ωB97X-D3(BJ) run on gaseous Hf(EtCp), name: (ethylcyclopentadienyl)hafnium finished: Hirshfeld charge on Hf = 0.09 e, EtCp ligand charge (Hirshfeld) = -0.09 e, Hirshfeld spin on Hf = 0.82, Hirshfeld spin population on the ethylcyclopentadienyl ligand = 0.18
ωB97X-D3(BJ) run on gaseous Hf(NMe2)(OMe), name: (dimethylamido)(methoxo)hafnium finished: Hirshfeld charge on Hf = 0.35 e, partial charge of the N(CH₃)₂ ligand by Hirshfeld partitioning = -0.15 e, Hirshfeld fragment charge of CH3O = -0.20 e
ωB97X-D3(BJ) run on gaseous HfMe(NMe2)2⁻, singlet, anion of: bis(dimethylamido)(methyl)hafnium finished: Hirshfeld charge on Hf = 0.15 e, Hirshfeld charge on the CH₃ ligand = -0.41 e, lowest Hirshfeld charge on a single dimethylamido ligand = -0.39 e, most positive Hirshfeld fragment charge of a dimethylamido (NMe2) ligand = -0.35 e
ωB97X-D3(BJ) run on gaseous HfBr(NMe2)⁺, doublet, cation of: bromo(dimethylamido)hafnium finished: Hirshfeld charge on Hf = 0.91 e, Hirshfeld charge on Br = -0.03 e, partial charge of the N(CH₃)₂ ligand by Hirshfeld partitioning = 0.12 e, Hirshfeld spin on Hf = 0.96, Hirshfeld spin on Br = 0.02, Hirshfeld spin density on the NMe2 ligand = 0.02
ωB97X-D3(BJ) run on gaseous HfF2(NH2)⁻, singlet, anion of: amidodifluorohafnium finished: Hirshfeld charge on Hf = 0.04 e, q_Hirshfeld per F atom = -0.35 e, net Hirshfeld charge on the amido (NH2) group = -0.34 e
ωB97X-D3(BJ) run on gaseous Hf(OH)⁻, triplet, anion of: hydroxohafnium (remark: more diffuse functions might bind the anion more; the ion is at best metastable) finished: Hirshfeld charge on Hf = -0.69 e, net Hirshfeld charge of the hydroxide ligand = -0.31 e, Hirshfeld spin on Hf = 1.98, unpaired spin population on the hydroxyl ligand from Hirshfeld analysis = 0.02
ωB97X-D3(BJ) run on gaseous HfMe2, name: dimethylhafnium finished: Hirshfeld charge on Hf = 0.44 e, Hirshfeld charge on each CH3 ligand = -0.22 e
ωB97X-D3(BJ) run on gaseous Hf(OiPr)3, name: triisopropoxohafnium finished: Hirshfeld charge on Hf = 0.63 e, Hirshfeld charge on each isopropoxo ligand = -0.21 e, Hirshfeld spin on Hf = 0.94, Hirshfeld spin population on each isopropoxo ligand = 0.02
ωB97X-D3(BJ) run on gaseous HfF4(PH3), name: tetrafluoro(phosphine)hafnium finished: Hirshfeld charge on Hf = 0.87 e, q_Hirshfeld per F atom = -0.28 e, Hirshfeld charge on PH3 = 0.26 e
ωB97X-D3(BJ) run on gaseous HfCl3(OH)⁻, doublet, anion of: trichloro(hydroxo)hafnium finished: Hirshfeld charge on Hf = 0.37 e, Hirshfeld q_min(Cl) = -0.37 e, most positive chlorine Hirshfeld atomic charge = -0.35 e, net Hirshfeld charge of the hydroxide ligand = -0.28 e, Hirshfeld spin on Hf = 0.87, lowest Hirshfeld spin population among the chlorine atoms = 0.03
ωB97X-D3(BJ) run on gaseous Hf(NMe2)2(OEt)⁺, singlet, cation of: bis(dimethylamido)(ethoxo)hafnium finished: Hirshfeld charge on Hf = 1.02 e, lowest Hirshfeld charge on a single dimethylamido ligand = 0.01 e, most positive Hirshfeld fragment charge of a dimethylamido (NMe2) ligand = 0.05 e, Hirshfeld partial charge of the ethoxo group = -0.08 e
ωB97X-D3(BJ) run on gaseous HfCp2Me⁻, singlet, anion of: bis(cyclopentadienyl)(methyl)hafnium (remark: more diffuse functions might bind the anion more) finished: Hirshfeld charge on Hf = 0.30 e, q_Hirshfeld per Cp ligand = -0.47 e, Hirshfeld charge on the CH₃ ligand = -0.36 e
ωB97X-D3(BJ) run on gaseous HfEtCl3, name: trichloro(ethyl)hafnium finished: Hirshfeld charge on Hf = 0.68 e, Hirshfeld fragment charge of C2H5 = -0.14 e, q_Hirshfeld per Cl atom = -0.18 e
ωB97X-D3(BJ) run on gaseous HfCp(OMe)3⁺, doublet, cation of: (cyclopentadienyl)trimethoxohafnium finished: Hirshfeld charge on Hf = 0.80 e, charge on the Cp moiety from Hirshfeld population analysis = 0.56 e, min. Hirshfeld charge, single OCH3 ligand = -0.14 e, most positive Hirshfeld (stockholder) charge on a coordinated methoxy group = -0.10 e, Hirshfeld spin on Hf = 0.03, Cp spin population (Hirshfeld) = 0.84
ωB97X-D3(BJ) run on gaseous HfCpMe, name: (cyclopentadienyl)(methyl)hafnium finished: Hirshfeld charge on Hf = 0.37 e, charge on the Cp moiety from Hirshfeld population analysis = -0.10 e, Hirshfeld charge on the CH₃ ligand = -0.26 e
ωB97X-D3(BJ) run on gaseous HfCl4(PH3), name: tetrachloro(phosphine)hafnium finished: Hirshfeld charge on Hf = 0.55 e, Hirshfeld q_min(Cl) = -0.20 e, most positive chlorine Hirshfeld atomic charge = -0.19 e, Hirshfeld charge on PH3 = 0.23 e
ωB97X-D3(BJ) run on gaseous Hf(iPr)(OMe)3, name: isopropyltrimethoxohafnium finished: Hirshfeld charge on Hf = 0.81 e, Hirshfeld (stockholder) charge of the propan-2-yl group = -0.18 e, Hirshfeld fragment charge of each methoxido ligand = -0.21 e
ωB97X-D3(BJ) run on gaseous HfMe4⁺, doublet, cation of: tetramethylhafnium finished: Hirshfeld charge on Hf = 0.90 e, least positive q_Hirshfeld on one Me ligand = -0.08 e, most positive methyl ligand charge (Hirshfeld) = 0.33 e, Hirshfeld spin on Hf = 0.17, minimum Hirshfeld spin population on a single methyl ligand = 0.01, maximum Hirshfeld spin on an individual methyl ligand = 0.79
ωB97X-D3(BJ) run on gaseous HfCl3(OH)⁺, doublet, cation of: trichloro(hydroxo)hafnium finished: Hirshfeld charge on Hf = 0.94 e, Hirshfeld q_min(Cl) = -0.08 e, most positive chlorine Hirshfeld atomic charge = 0.11 e, net Hirshfeld charge of the hydroxide ligand = -0.07 e, Hirshfeld spin on Hf = 0.00, lowest Hirshfeld spin population among the chlorine atoms = 0.00
ωB97X-D3(BJ) run on gaseous HfF4(PMe3)⁻, doublet, anion of: tetrafluoro(trimethylphosphine)hafnium (remark: the ion is at best metastable) finished: Hirshfeld charge on Hf = 0.41 e, q_Hirshfeld per F atom = -0.35 e, Hirshfeld charge on the trimethylphosphine ligand = 0.00 e, Hirshfeld spin on Hf = 0.63, lowest Hirshfeld spin population among the fluorine atoms = 0.01, max. Hirshfeld spin on any one F atom = 0.04
ωB97X-D3(BJ) run on gaseous HfMe(NMe2)⁻, doublet, anion of: (dimethylamido)(methyl)hafnium (remark: more diffuse functions might bind the anion more) finished: Hirshfeld charge on Hf = -0.20 e, Hirshfeld charge on the CH₃ ligand = -0.41 e, partial charge of the N(CH₃)₂ ligand by Hirshfeld partitioning = -0.40 e, Hirshfeld spin on Hf = 0.96, integrated Hirshfeld spin density on the methyl group = 0.01, Hirshfeld spin density on the NMe2 ligand = 0.02
ωB97X-D3(BJ) run on gaseous HfF(NMe2)2⁺, singlet, cation of: bis(dimethylamido)fluorohafnium finished: Hirshfeld charge on Hf = 1.11 e, Hirshfeld charge on F = -0.25 e, Hirshfeld partial charge on each N(CH3)2 ligand = 0.07 e
ωB97X-D3(BJ) run on gaseous Hf(OiPr), name: isopropoxohafnium finished: Hirshfeld charge on Hf = 0.17 e, Hirshfeld (stockholder) charge of the isopropoxy moiety = -0.17 e, Hirshfeld spin on Hf = 0.99, Hirshfeld fragment spin of the propan-2-olato ligand = 0.00
ωB97X-D3(BJ) run on gaseous Hf(NMe2)2(OH), name: bis(dimethylamido)(hydroxo)hafnium finished: Hirshfeld charge on Hf = 0.56 e, Hirshfeld partial charge on each N(CH3)2 ligand = -0.16 e, net Hirshfeld charge of the hydroxide ligand = -0.23 e, Hirshfeld spin on Hf = 0.94, Hirshfeld spin population summed over the atoms of each NMe2 ligand = 0.02, unpaired spin population on the hydroxyl ligand from Hirshfeld analysis = 0.02
ωB97X-D3(BJ) run on gaseous HfBr(NMe2)⁻, doublet, anion of: bromo(dimethylamido)hafnium finished: Hirshfeld charge on Hf = -0.17 e, Hirshfeld charge on Br = -0.42 e, partial charge of the N(CH₃)₂ ligand by Hirshfeld partitioning = -0.41 e, Hirshfeld spin on Hf = 0.97, Hirshfeld spin on Br = 0.01, Hirshfeld spin density on the NMe2 ligand = 0.02
ωB97X-D3(BJ) run on gaseous Hf(CH2Ph)Cl3, name: (benzyl)trichlorohafnium finished: Hirshfeld charge on Hf = 0.61 e, Hirshfeld charge on the benzyl ligand = 0.00 e, Hirshfeld q_min(Cl) = -0.23 e, most positive chlorine Hirshfeld atomic charge = -0.19 e
ωB97X-D3(BJ) run on gaseous HfCl3(NCO)⁺, doublet, cation of: trichloro(isocyanato)hafnium finished: Hirshfeld charge on Hf = 0.83 e, Hirshfeld q_min(Cl) = -0.07 e, most positive chlorine Hirshfeld atomic charge = -0.06 e, Hirshfeld charge on the isocyanato ligand = 0.38 e, Hirshfeld spin on Hf = 0.01, lowest Hirshfeld spin population among the chlorine atoms = 0.01
ωB97X-D3(BJ) run on gaseous HfFCl⁺, doublet, cation of: chlorofluorohafnium finished: Hirshfeld charge on Hf = 1.19 e, Hirshfeld charge on F = -0.17 e, Hirshfeld charge on Cl = -0.02 e, Hirshfeld spin on Hf = 0.98, Hirshfeld spin on F = 0.01, Hirshfeld spin on Cl = 0.01
ωB97X-D3(BJ) run on gaseous Hf(OH)4, name: tetrahydroxohafnium finished: Hirshfeld charge on Hf = 0.88 e, Hirshfeld partial charge of each hydroxide ligand = -0.22 e
ωB97X-D3(BJ) run on gaseous HfCpMe3⁺, doublet, cation of: (cyclopentadienyl)trimethylhafnium finished: Hirshfeld charge on Hf = 0.73 e, charge on the Cp moiety from Hirshfeld population analysis = 0.20 e, least positive q_Hirshfeld on one Me ligand = -0.12 e, most positive methyl ligand charge (Hirshfeld) = 0.32 e, Hirshfeld spin on Hf = 0.15, Cp spin population (Hirshfeld) = 0.03
ωB97X-D3(BJ) run on gaseous HfCl3(acac), name: (acetylacetonato)trichlorohafnium finished: Hirshfeld charge on Hf = 0.66 e, Hirshfeld q_min(Cl) = -0.24 e, most positive chlorine Hirshfeld atomic charge = -0.21 e, total Hirshfeld charge of the acac fragment = 0.01 e
ωB97X-D3(BJ) run on gaseous HfF2Cl, name: chlorodifluorohafnium finished: Hirshfeld charge on Hf = 0.76 e, q_Hirshfeld per F atom = -0.27 e, Hirshfeld charge on Cl = -0.21 e, Hirshfeld spin on Hf = 0.96, Hirshfeld spin population on each F atom = 0.01, Hirshfeld spin on Cl = 0.02